Simulation summary

Formula  Case  Method  Remark  Isotropic ¹³⁹La hyperfine coupling a [MHz]  Axial ¹³⁹La hyperfine coupling b (A∥ = a + 2b) [MHz]
A-type lanthanum oxide  O self-interstitial, charge +1, spin 1/2, about Ci symmetry, nucleus: La with 7 O at 2.28 to 2.73 Å, 2.55 Å from the atom with the most spin, mean of 2 alike  DD-PBE0 on HSE06 geometries  this charge is never the stable one; the isotropic part lacks core polarization  16.4  21.0